{"compound": "gas-phase reaction PBr → P + Br", "method": "a collision-limit estimate on PBE0-D3(BJ)", "remark": "not checked against measurements", "upper limit of log10 k∞ (k∞ in s⁻¹) at 200 °C": -16.6, "upper limit of log10 k∞ (k∞ in s⁻¹) at 300 °C": -11.1, "upper limit of log10 k∞ (k∞ in s⁻¹) at 400 °C": -7.3}
{"compound": "gas-phase reaction AlMe2(NSi2H6) → AlMe2 + NSi2H6", "system": "NSi2H6: disilylamido", "method": "a collision-limit estimate on r²SCAN-D4//PBE0-D3(BJ)", "remark": "not checked against measurements", "upper limit of log10 k∞ (k∞ in s⁻¹) at 200 °C": -30.5, "upper limit of log10 k∞ (k∞ in s⁻¹) at 300 °C": -21.8, "upper limit of log10 k∞ (k∞ in s⁻¹) at 400 °C": -15.7}
{"compound": "gas-phase reaction Zn(NH2)(NMe2) → Zn(NMe2) + NH2", "method": "a collision-limit estimate on r²SCAN-D4//PBE0-D3(BJ)", "remark": "not checked against measurements", "upper limit of log10 k∞ (k∞ in s⁻¹) at 200 °C": -18.6, "upper limit of log10 k∞ (k∞ in s⁻¹) at 300 °C": -12.2, "upper limit of log10 k∞ (k∞ in s⁻¹) at 400 °C": -7.7}
{"compound": "gas-phase reaction Sn(NHtBu)4 → Sn(NHtBu)3 + NHtBu", "method": "a collision-limit estimate on r²SCAN-D4//PBE0-D3(BJ)", "remark": "not checked against measurements", "upper limit of log10 k∞ (k∞ in s⁻¹) at 200 °C": -4.4, "upper limit of log10 k∞ (k∞ in s⁻¹) at 300 °C": 0.0, "upper limit of log10 k∞ (k∞ in s⁻¹) at 400 °C": 3.1}